Computed values

compound; case; method; remark; calculated average energy above E_V of the second-lowest majority-spin defect band in the gap [eV]; calculated lower edge of the second-lowest majority-spin in-gap impurity band relative to the valence band maximum [eV]; calculated top of the second-lowest majority-spin impurity band in the gap above the valence band edge [eV]; filling fraction of the second-lowest in-gap impurity band in the majority-spin channel [%]; Mn weight of the second-lowest majority-spin in-gap impurity band [%]; weight of the second-lowest majority-spin in-gap impurity band on the atoms neighboring Mn [%]
hexagonal SiC (4H, P6₃mc) with 3.0×10²¹ Mn atoms/cm³ occupying 6.25% of the Si positions; periodic neutral impurity centers of 3m symmetry, pseudo-cubic site with a first shell of 4 C, pristine r2SCAN lattice vectors, non-SOC calculation; r2SCAN; "not checked against measurements; another form is close in energy, and other methods may prefer it"; 1.69; 1.19; 2.14; 6; 49; 30